crystal, symmetry, case, method, remark, valence band maximum below the vacuum level [eV]
Li3Cl2I, "I4/mmm, No. 139", "(100) surface, 3.9 Å film", LAK, -, 5.66
CaLi2SiO4, "I-42m, No. 121", "(100) surface, 5.0 Å film", HSE06@PBE, -, 7.87
GaYSe3, "P3m1, No. 156", "two-dimensional crystal, 1 layer", DFT-r2SCAN, doubtful, 6.97
In5P2AsSb2, "R3m, No. 160", "(11-20) surface, 6.5 Å film", HSEsol, -, 5.28
NbP, I41md, "(100) surface, 10.0 Å film", DFT-HSE06, "doubtful: the step to a band edge, which was taken from another method's bands, may not hold here", 4.87
InGaMgO4, R3m, "(11-20) surface, 5.0 Å film", DFT (LDA), -, 5.99
NaSbSeTe, "R3m, No. 160", "(11-20) surface, 4.2 Å film", HSE06@PBE, -, 4.90
Cd2SeTe, P3m1, "(11-20) surface, 6.8 Å film", DFT-PBE, -, 5.62
Al2In3P2As3, "R3m, No. 160", "(11-20) surface, 4.1 Å film", DFT-HSE06, -, 5.91
sinoite (Si2N2O), -, "(010) surface, 5.5 Å film", DFT-PBE, -, 6.36
InN, -, "(10-10) film, about 12 Å thick, with Al for the outermost In", DFT-PBE, -, 5.16
PdTiSi, "F-43m, No. 216", "(110) surface, 8.2 Å film", HSE03, "doubtful: the step to a band edge, which was taken from another method's bands, may not hold here", 4.17